Simulation summary

crystal & symmetry & theory & remark & harmonic average of the effective mass of holes over crystal directions [mₑ] \\
\hline
Ge2SSe & Pm & GLLB-SC & - & 0.488 \\
GaAlS3 & Cc & r2SCAN meta-GGA & - & 1.422 \\
orthorhombic germanium selenide & - & DFT-LDA & - & 0.417 \\
alpha-cristobalite germanium dioxide & P41212 & GGA-PBEsol & - & 2.857 \\
Na2CuAgCo4O8 & P-1 & revPBE & doubtful & 4.103 \\
ZrHf3O8 & C222 & GGA-PBEsol & doubtful & 1.827 \\
In2GaAlO6 & R3 & PW91 & doubtful & 1.626 \\
BaCaPb2Ti4O12 & Amm2 & GGA-PBE & doubtful & 1.467 \\